harmonic transition-state theory on r2SCAN+rVV10//rev-vdW-DF2 run on elementary step HCOOH* → HCOO* + H* on I-covered Mo(110) with 5.3 preadsorbed I atoms per nm², 1.12 nm² cell (remark: the same calculation in rev-vdW-DF2 missed its lab check on clean surfaces' barriers; the layer rearranges into a higher form than its reference, and a lower one may exist) finished: log10 of the forward rate constant in s⁻¹ at 200 °C = 11.3, log10 of the forward rate constant in s⁻¹ at 300 °C = 11.8, log10 of the forward rate constant in s⁻¹ at 400 °C = 12.2, log₁₀(k_−1/s⁻¹), reverse step, per site with θ = 1 for each reacting adsorbate, T = 300 °C = 0.8
harmonic transition-state theory on rev-vdW-DF2 run on reaction Hf(CH3O)(MeCp)(CH3)* → Hf(MeCp)(CH3)* + CH3O* on Si-terminated HfSi(210) (axes b < c < a) (remark: this method missed its lab check on barriers) finished: log10 of the forward rate constant in s⁻¹ at 200 °C = -0.7, log10 of the forward rate constant in s⁻¹ at 300 °C = 1.6, log10 of the forward rate constant in s⁻¹ at 400 °C = 3.3, log₁₀(k_−1/s⁻¹), reverse step, per site with θ = 1 for each reacting adsorbate, T = 300 °C = 5.7
harmonic transition-state theory on rev-vdW-DF2 run on the reaction MoCl4* + H* → MoCl3* + HCl* on Si-terminated Mo5Si3(110) (remark: this method missed its lab check on barriers; a bond is so stretched that an adsorbate may be little more than its pieces; the barrier may be far too high, as the path may not begin at the reactant's lowest pose; the path may not begin at the reactant's pose; only an estimate, as no saddle converged; further bonds break past the saddle) finished: log10 of the forward reaction rate per site in s⁻¹ at unit coverages and 200 °C = -7.8, log10 of the forward reaction rate per site in s⁻¹ at unit coverages and 300 °C = -4.0, log10 of the forward reaction rate per site in s⁻¹ at unit coverages and 400 °C = -1.4
harmonic transition-state theory on r2SCAN+rVV10//rev-vdW-DF2 run on surface step AlH(CH3)2* + Ti(CH3)Cl3* → AlH(CH3)2Cl* + Ti(CH3)Cl2* on the aluminum-terminated (110) face of Al3Ti (remark: the same calculation in rev-vdW-DF2 missed its lab check on barriers; may include the slab's own magnetism) finished: log10 of the forward reaction rate per site in s⁻¹ at unit coverages and 200 °C = 8.0, log10 of the forward reaction rate per site in s⁻¹ at unit coverages and 300 °C = 8.9, log10 of the forward reaction rate per site in s⁻¹ at unit coverages and 400 °C = 9.6, log₁₀(k_−1/s⁻¹), reverse step, per site with θ = 1 for each reacting adsorbate, T = 300 °C = 10.0
harmonic transition-state theory on r2SCAN+rVV10//rev-vdW-DF2 run on reaction SiH3Cl* → SiH2Cl* + H* on Ni/Si-terminated NiSi(111) precovered with 1.9 (EtCp) per nm², 1.54 nm² cell (remark: the same calculation in rev-vdW-DF2 missed its lab check on clean surfaces' barriers; an adsorbed state may be short-lived; no saddle, as the path falls straight to the products) finished: log10 of the forward rate constant in s⁻¹ at 200 °C = 10.7, log10 of the forward rate constant in s⁻¹ at 300 °C = 11.0, log10 of the forward rate constant in s⁻¹ at 400 °C = 11.2
harmonic transition-state theory on optB88-vdW//rev-vdW-DF2 run on reaction Ru(MeCp)2* → Ru(MeCp)* + (MeCp)* on Ru(0001) precovered with 10.1 H per nm², 1.59 nm² cell (remark: the same calculation in rev-vdW-DF2 missed its lab check on clean surfaces' barriers; the search may have missed a lower arrangement of the layer; DFT didn't follow the whole path; may be too fast, as any rise to the separated fragments isn't counted) finished: log10 of the forward rate constant in s⁻¹ at 200 °C = -2.3, log10 of the forward rate constant in s⁻¹ at 300 °C = 0.4, log10 of the forward rate constant in s⁻¹ at 400 °C = 2.2, decadic logarithm of the reactive sticking coefficient at 300 °C in the absence of blocking by the layer = -7.3
harmonic transition-state theory on optB88-vdW//rev-vdW-DF2 run on reaction CoCp2* → Co(cyclo[CCHCHCHCH])(Cp)* + H* on Co/Si-terminated CoSi(100) precovered with 5.1 CH3 per nm², 1.56 nm² cell (remark: the same calculation in rev-vdW-DF2 missed its lab check on clean surfaces' barriers; may be too fast, as any rise to the separated fragments isn't counted) finished: log10 of the forward rate constant in s⁻¹ at 200 °C = 12.1, log10 of the forward rate constant in s⁻¹ at 300 °C = 12.2, log10 of the forward rate constant in s⁻¹ at 400 °C = 12.4
harmonic transition-state theory on RPBE//rev-vdW-DF2 run on reaction Ir(EtCp)(cod)* → Ir(cod)* + (EtCp)* on Ir(111) precovered with 3.7 CO per nm², 1.61 nm² cell, cod: 1,5-cyclooctadiene (remark: the barrier may be too high, as the path starts above the reactants' lowest state; DFT didn't follow the whole path; may be too fast, as any rise to the separated fragments isn't counted; the reactant is unbound in this method, so this means little) finished: log10 of the forward rate constant in s⁻¹ at 200 °C = -3.0, log10 of the forward rate constant in s⁻¹ at 300 °C = -0.2, log10 of the forward rate constant in s⁻¹ at 400 °C = 1.8
harmonic transition-state theory on RPBE//rev-vdW-DF2 run on dissociation of adsorbed SiH2I2 into adsorbed SiH2I and I on the Ni-covered, Si-terminated NiSi2(111) surface (15.6 Ni nm⁻²), 1.15 nm² cell (remark: an adsorbed state may be short-lived; it may split as it lands) finished: log10 of the forward rate constant in s⁻¹ at 200 °C = 12.0, log10 of the forward rate constant in s⁻¹ at 300 °C = 12.1, log10 of the forward rate constant in s⁻¹ at 400 °C = 12.1
harmonic transition-state theory on rev-vdW-DF2 run on WO2Cl2(ads) → WO2Cl(ads) + Cl(ads) on WSi2(112) (tetragonal, Si termination, O precoverage 12.1 nm⁻²), 1.24 nm² cell (remark: this method missed its lab check on clean surfaces' barriers; the surface itself rearranges; the layer rearranges into a higher form than its reference, and a lower one may exist; an adsorbed state may be short-lived; it may split as it lands; the saddle has no imaginary mode on a rigid slab; may include a further rebuilding of the surface; may be too fast, as any rise to the separated fragments isn't counted) finished: log10 of the forward rate constant in s⁻¹ at 200 °C = -0.2, log10 of the forward rate constant in s⁻¹ at 300 °C = 2.0, log10 of the forward rate constant in s⁻¹ at 400 °C = 3.5
harmonic transition-state theory on RPBE//rev-vdW-DF2 run on reaction Ru(tmm)(CO)3* → Ru(CH2C(CH)CH2)(CO)3* + H* on Al-terminated RuAl(100) precovered with 5.0 C2H5 per nm², 1.61 nm² cell, tmm: trimethylenemethane (remark: may be too fast, as any rise to the separated fragments isn't counted; the reactant is unbound in this method, so this means little) finished: log10 of the forward rate constant in s⁻¹ at 200 °C = -35.4, log10 of the forward rate constant in s⁻¹ at 300 °C = -27.2, log10 of the forward rate constant in s⁻¹ at 400 °C = -21.4
harmonic transition-state theory on RPBE//rev-vdW-DF2 run on CHCHCHCCH* dissociation to CHCHCH* + CHC* on NiAl(100)-Al finished: log10 of the forward rate constant in s⁻¹ at 200 °C = -4.0, log10 of the forward rate constant in s⁻¹ at 300 °C = -1.0, log10 of the forward rate constant in s⁻¹ at 400 °C = 1.1, log₁₀(k_−1/s⁻¹), reverse step, per site with θ = 1 for each reacting adsorbate, T = 300 °C = -1.4
harmonic transition-state theory on RPBE//rev-vdW-DF2 run on the reaction Al(CH3CH(CH2)CH3)3* → Al(CH3CH(CH2)CH3)2* + CH3CH(CH2)CH3* on Al-terminated θ-CuAl2(001) precovered with 5.5 I per nm², 1.83 nm² cell (remark: it may split as it lands; the surface itself rearranges; the layer rearranges into a higher form than its reference, and a lower one may exist; the search may have missed a lower arrangement of the layer; only an estimate, as no saddle converged; may be too fast, as any rise to the separated fragments isn't counted; the reactant is unbound in this method, so this means little) finished: log10 of the forward rate constant in s⁻¹ at 200 °C = -4.4, log10 of the forward rate constant in s⁻¹ at 300 °C = -1.7, log10 of the forward rate constant in s⁻¹ at 400 °C = 0.2
harmonic transition-state theory on rev-vdW-DF2 run on CH3CH* dissociation to CH2CH* + H* at the (100) surface of rhodium (remark: this method missed its lab check on barriers) finished: log10 of the forward rate constant in s⁻¹ at 200 °C = 8.0, log10 of the forward rate constant in s⁻¹ at 300 °C = 8.8, log10 of the forward rate constant in s⁻¹ at 400 °C = 9.4, log₁₀(k_−1/s⁻¹), reverse step, per site with θ = 1 for each reacting adsorbate, T = 300 °C = 5.6
harmonic transition-state theory on rev-vdW-DF2 run on dissociation of adsorbed HCN into adsorbed CH and N on the Cl-covered, Si-terminated NbSi2(10-12) surface (3.9 Cl nm⁻²), 1.53 nm² cell (remark: this method missed its lab check on clean surfaces' barriers; the barrier may be far too high, as the path may not begin at the reactant's lowest pose) finished: log10 of the forward rate constant in s⁻¹ at 200 °C = 1.3, log10 of the forward rate constant in s⁻¹ at 300 °C = 3.4, log10 of the forward rate constant in s⁻¹ at 400 °C = 4.9, log₁₀(k_−1/s⁻¹), reverse step, per site with θ = 1 for each reacting adsorbate, T = 300 °C = -6.0
harmonic transition-state theory on rev-vdW-DF2 run on the reaction Ta(CH3O)2(NH2)* → Ta(CH3O)2* + NH2* on N-terminated ε-TaN(10-11) (remark: this method missed its lab check on barriers) finished: log10 of the forward rate constant in s⁻¹ at 200 °C = 7.8, log10 of the forward rate constant in s⁻¹ at 300 °C = 8.9, log10 of the forward rate constant in s⁻¹ at 400 °C = 9.7, log₁₀(k_−1/s⁻¹), reverse step, per site with θ = 1 for each reacting adsorbate, T = 300 °C = 4.2
harmonic transition-state theory on RPBE//rev-vdW-DF2 run on elementary step SiH3CH3* ⟶ CH3* + SiH3* on CoSi2(111) (Si termination) precovered with 1.8 PF3/nm², 1.12 nm² cell (remark: the reactant is unbound in this method, so this means little) finished: log10 of the forward rate constant in s⁻¹ at 200 °C = -8.3, log10 of the forward rate constant in s⁻¹ at 300 °C = -4.9, log10 of the forward rate constant in s⁻¹ at 400 °C = -2.4
harmonic transition-state theory on rev-vdW-DF2 run on surface reaction CH2CH2I* + O* ⟶ CH2ICH* + OH* on the W(110) slab (remark: this method missed its lab check on barriers; the path's real top is probably higher; only an estimate, as no saddle converged) finished: log10 of the forward reaction rate per site in s⁻¹ at unit coverages and 200 °C = 2.5, log10 of the forward reaction rate per site in s⁻¹ at unit coverages and 300 °C = 4.4, log10 of the forward reaction rate per site in s⁻¹ at unit coverages and 400 °C = 5.9
harmonic transition-state theory on optB88-vdW//rev-vdW-DF2 run on reaction SiH4* → SiH3* + H* on Si-terminated PtSi(011) (axes b < a < c) precovered with 3.8 CH2CHCH2 per nm², 1.58 nm² cell (remark: the same calculation in rev-vdW-DF2 missed its lab check on clean surfaces' barriers; the barrier may be too low, as DFT didn't follow the whole path) finished: log10 of the forward rate constant in s⁻¹ at 200 °C = 3.1, log10 of the forward rate constant in s⁻¹ at 300 °C = 4.3, log10 of the forward rate constant in s⁻¹ at 400 °C = 5.2, log₁₀(k_−1/s⁻¹), reverse step, per site with θ = 1 for each reacting adsorbate, T = 300 °C = -0.2, decadic logarithm of the reactive sticking coefficient at 300 °C in the absence of blocking by the layer = -6.6
harmonic transition-state theory on RPBE//rev-vdW-DF2 run on dissociation of adsorbed Hf(NH2)Br3 into adsorbed Hf(NH2)Br2 and Br on the Hf/N-terminated HfN(100) surface finished: log10 of the forward rate constant in s⁻¹ at 200 °C = 3.8, log10 of the forward rate constant in s⁻¹ at 300 °C = 5.4, log10 of the forward rate constant in s⁻¹ at 400 °C = 6.5, log₁₀(k_−1/s⁻¹), reverse step, per site with θ = 1 for each reacting adsorbate, T = 300 °C = 8.5
harmonic transition-state theory on optB88-vdW//rev-vdW-DF2 run on reaction Pt(MeCp)(CH3)3* → Pt(MeCp)(CH3)2* + CH3* on Pt(111) (remark: the same calculation in rev-vdW-DF2 missed its lab check on barriers; only an estimate, as no saddle converged) finished: log10 of the forward rate constant in s⁻¹ at 200 °C = 6.5, log10 of the forward rate constant in s⁻¹ at 300 °C = 7.5, log10 of the forward rate constant in s⁻¹ at 400 °C = 8.2, log10 of the reaction probability per incident gas molecule at 300 °C = 0.0
harmonic transition-state theory on optB88-vdW//rev-vdW-DF2 run on reaction Sc(N(CH3)2)2* → Sc(N(CH3)2)* + N(CH3)2* on Sc/Si-terminated ScSi(010) (axes c < a < b) (remark: the same calculation in rev-vdW-DF2 missed its lab check on barriers; the saddle has no imaginary mode on a rigid slab) finished: log10 of the forward rate constant in s⁻¹ at 200 °C = 1.5, log10 of the forward rate constant in s⁻¹ at 300 °C = 3.6, log10 of the forward rate constant in s⁻¹ at 400 °C = 5.1, log₁₀(k_−1/s⁻¹), reverse step, per site with θ = 1 for each reacting adsorbate, T = 300 °C = 10.9
harmonic transition-state theory on RPBE//rev-vdW-DF2 run on the reaction CpH* → (Cp)* + H* on Si/Ti-terminated Ti5Si3(0001) (remark: the program warned about an electronic state) finished: log10 of the forward rate constant in s⁻¹ at 200 °C = 8.7, log10 of the forward rate constant in s⁻¹ at 300 °C = 9.5, log10 of the forward rate constant in s⁻¹ at 400 °C = 10.1, log₁₀(k_−1/s⁻¹), reverse step, per site with θ = 1 for each reacting adsorbate, T = 300 °C = -3.3, log10 of the reaction probability per incident gas molecule at 300 °C = -1.8
harmonic transition-state theory on r2SCAN+rVV10//rev-vdW-DF2 run on the reaction Ni(CH2CHCH2)(Cp)* → Ni(CH2CHCH2)* + (Cp)* on Ni-terminated δ-Ni2Si(100) (axes b < a < c) precovered with 13.4 Si per nm², 1.05 nm² cell (remark: the same calculation in rev-vdW-DF2 missed its lab check on clean surfaces' barriers; the surface itself rearranges; DFT didn't follow the whole path; may be too fast, as any rise to the separated fragments isn't counted) finished: log10 of the forward rate constant in s⁻¹ at 200 °C = 7.5, log10 of the forward rate constant in s⁻¹ at 300 °C = 8.4, log10 of the forward rate constant in s⁻¹ at 400 °C = 9.1
harmonic transition-state theory on r2SCAN+rVV10//rev-vdW-DF2 run on reaction ZrCp2Cl2* + AlCl2* → ZrCp2Cl* + AlCl3* on Al-terminated D023-ZrAl3(110) (remark: the same calculation in rev-vdW-DF2 missed its lab check on barriers; a lower minimum lies just before the saddle) finished: log10 of the forward reaction rate per site in s⁻¹ at unit coverages and 200 °C = 13.0, log10 of the forward reaction rate per site in s⁻¹ at unit coverages and 300 °C = 13.1, log10 of the forward reaction rate per site in s⁻¹ at unit coverages and 400 °C = 13.1
harmonic transition-state theory on r2SCAN+rVV10//rev-vdW-DF2 run on decomposition of MoO2I2* into MoOI2* and O* over the Mo/Si-terminated (110) facet of MoSi2 in its tetragonal phase (remark: the same calculation in rev-vdW-DF2 missed its lab check on barriers; it probably has a faster way to split; no saddle, as the path falls straight to the products) finished: log10 of the forward rate constant in s⁻¹ at 200 °C = 13.0, log10 of the forward rate constant in s⁻¹ at 300 °C = 13.0, log10 of the forward rate constant in s⁻¹ at 400 °C = 12.8, log₁₀(k_−1/s⁻¹), reverse step, per site with θ = 1 for each reacting adsorbate, T = 300 °C = 9.2, log10 of the reaction probability per incident gas molecule at 300 °C = 0.0
harmonic transition-state theory on RPBE//rev-vdW-DF2 run on reaction Al(Me-amd)Cl2* → Al(Me-amd)Cl* + Cl* on Al/Cu-terminated η2-CuAl(001) (axes b < c < a), Me-amd: N,N'-dimethylacetamidinate finished: log10 of the forward rate constant in s⁻¹ at 200 °C = 7.5, log10 of the forward rate constant in s⁻¹ at 300 °C = 8.3, log10 of the forward rate constant in s⁻¹ at 400 °C = 8.9, log₁₀(k_−1/s⁻¹), reverse step, per site with θ = 1 for each reacting adsorbate, T = 300 °C = 5.8, log10 of the reaction probability per incident gas molecule at 300 °C = -7.1
harmonic transition-state theory on optB88-vdW//rev-vdW-DF2 run on the reaction CH3OH* → CH3O* + H* on Al-terminated Ni2Al3(10-11) (remark: the same calculation in rev-vdW-DF2 missed its lab check on barriers) finished: log10 of the forward rate constant in s⁻¹ at 200 °C = 12.0, log10 of the forward rate constant in s⁻¹ at 300 °C = 12.1, log10 of the forward rate constant in s⁻¹ at 400 °C = 12.2, log₁₀(k_−1/s⁻¹), reverse step, per site with θ = 1 for each reacting adsorbate, T = 300 °C = -2.5, log10 of the reaction probability per incident gas molecule at 300 °C = 0.0
harmonic transition-state theory on RPBE//rev-vdW-DF2 run on reaction Co(tmeda)Cl2* + BH2* → Co(tmeda)Cl* + BH2Cl* on Co(0001), tmeda: tetramethylethylenediamine (remark: a bond is so stretched that an adsorbate may be little more than its pieces; the barrier may be far too high, as the path may not begin at the reactant's lowest pose; the path's real top is probably higher; only an estimate, as no saddle converged; further bonds break past the saddle) finished: log10 of the forward reaction rate per site in s⁻¹ at unit coverages and 200 °C = -7.9, log10 of the forward reaction rate per site in s⁻¹ at unit coverages and 300 °C = -4.4, log10 of the forward reaction rate per site in s⁻¹ at unit coverages and 400 °C = -1.9
harmonic transition-state theory on rev-vdW-DF2 run on reaction Sc(cyclo[C(CH2)CHCHCHCH])(MeCp)2* → Sc(MeCp)2* + cyclo[C(CH2)CHCHCHCH]* on Al/Sc-terminated Al3Sc(111) (remark: this method missed its lab check on barriers; a bond is so stretched that an adsorbate may be little more than its pieces; an adsorbate's ring lies on the surface, and has nearly left its metal; the surface itself rearranges) finished: log10 of the forward rate constant in s⁻¹ at 200 °C = 9.3, log10 of the forward rate constant in s⁻¹ at 300 °C = 9.9, log10 of the forward rate constant in s⁻¹ at 400 °C = 10.4